{"formula": "K2SrPbGe2O7", "sg": "P3, no. 143", "xc": "vdW-DF3-opt1", "calculated lowest direct bandgap [eV]": 3.376}
{"formula": "Mg3Hg5S8", "sg": "R3m, no. 160", "case": "at 3 GPa", "xc": "HSE06", "lattice parameter a [angstrom]": 4.068, "c-axis lattice parameter [angstrom]": 79.11, "ρ [g/cm^3]": 5.854, "average distance from each atom to its closest neighbor [angstrom]": 2.464, "minimum first-shell distance around Hg [angstrom]": 2.513, "maximum distance from Hg to its first-shell neighbors [angstrom]": 2.528}
{"formula": "CdSeO4", "sg": "Cmcm, no. 63", "xc": "PBEsol", "enthalpy of formation [eV per atom]": -0.9, "experiment": "CdSeO4 (phase not stated): formation enthalpy -151.3 kcal/mol (298 K)"}
{"formula": "La3Al4Ge2", "sg": "C2/m", "xc": "HSE06", "enthalpy of formation [eV per atom]": -0.7}
{"formula": "VCu3", "sg": "P63/mmc, no. 194", "xc": "SOGGA11", "remark": "not the ground state", "net magnetization [Bohr magnetons per atom]": 0.4}
{"formula": "LuMn6Se8", "sg": "Fm-3m, no. 225", "xc": "PET-OMat-S (machine-learned potential)", "remark": "not the ground state", "G_VRH [GPa]": 10.94, "modulus of elasticity (Hill average) [GPa]": 29.86, "elastic stiffness constant C11 [GPa]": 52.86, "elastic stiffness constant C12 [GPa]": 28.90, "elastic stiffness constant C44 [GPa]": 10.29, "Poisson's ratio from the Hill-averaged bulk and shear moduli": 0.365}
{"formula": "Zn3Al2S5Se", "sg": "R3", "case": "+2% biaxial strain in the (0001) plane", "xc": "HSE06", "calculated lowest direct bandgap [eV]": 3.271, "median ħω of optical transitions [eV]": 7.614, "elastic strain energy [meV per atom]": 4.777, "⟨σ∥⟩ (tension positive) [GPa]": 1.879}
{"formula": "Tl3SeO4F", "sg": "I4/mcm, no. 140", "case": "+1.2% uniaxial strain along [001]", "xc": "CHGNet 0.3.0 (machine-learned potential)", "cell volume per atom [Å³/atom]": 20}